Calculations on VSnAs$_2$Cl$_2$ (P2/m) (pressure: 2 GPa) with rVV10 yield a longest As bond length in the first coordination shell of 2.517 angstrom and a volumetric strain of -3.889 %. Calculations on PAsO$_4$ (Pnma) ((001) plane strained biaxially by -0.8%) with PBE+D3(BJ) yield a longest As bond length in the first coordination shell of 1.835 angstrom and an ε$_⊥$ (normal to the (001) plane) of 1.373 %. With DFT (PBEsol), we obtain for Al$_3$As$_2$Sb (Imm2) (uniaxial strain ∥ [010]: +2%) a longest As bond length in the first coordination shell of 2.488 angstrom and an average Poisson strain of -0.531 %. With DFT (PBEsol), we obtain for In6PNAs4 (Pmm2) (-2.4% biaxial strain in the (001) plane) a longest As bond length in the first coordination shell of 2.642 angstrom and an ε$_⊥$ (normal to the (001) plane) of 2.827 %. Calculations on MgVAsO6 (Cm) (at 3 GPa) with DFT (r2SCAN) yield a longest As bond length in the first coordination shell of 1.903 angstrom and a volumetric strain of -12.73 %. With PBE+D3(BJ), we obtain for VAsCl (Amm2) a longest As bond length in the first coordination shell of 2.593 angstrom. Calculations on arsenic (As) (Cmce) (pressure: 0.5 GPa) with PBE+D3(BJ) yield a longest As bond length in the first coordination shell of 2.510 angstrom and a volumetric strain of -1.411 %. Calculations on InGa$_2$Al$_2$As$_5$ (Cm) (uniaxial strain ∥ [010]: +1%) with DFT (PBE) yield a longest As bond length in the first coordination shell of 2.661 angstrom and an average Poisson strain of -0.240 %.